Computed values

According to r2SCAN, LuCo2GeSi in P4/nmm, tetragonal has a mean atomic volume of 14.4 Å³ per atom.
According to PBE, AlTaO4 in P2/c, monoclinic has a mass density of 7.29 g cm⁻³, an energy relative to the most stable decomposition products of 28 meV/atom and an E_coh per atom of 6.91 eV atom⁻¹. In the lab, AlTaO4 (alumotantite, Pbcn) shows a density of 7.47 g/cm³.
According to r²SCANh, RuPb2H6 in Fm-3m, cubic has a formation energy from the elements of 0.06 eV atom⁻¹.
According to r2SCAN, CoCrO3 in R3c has a mass density of 5.83 g cm⁻³ and an E_coh per atom of 5.20 eV atom⁻¹.